First-principles data

Calculations on the recoil ejection of Br from the surface of Si(100)-(2×1), with one H on each dimer atom, then modified (H replaced by Br: 3.4 per nm²) (kick along the outward normal to the Br atom, which has 1 Br-Si bond to the surface and is outermost, 1.18 nm² cell at 0 K) with r²SCAN (remark: this method missed its lab check on differences between elements' cohesive energies) yield a single-point removal energy of neutral Br with no geometry optimization of 3.65 eV.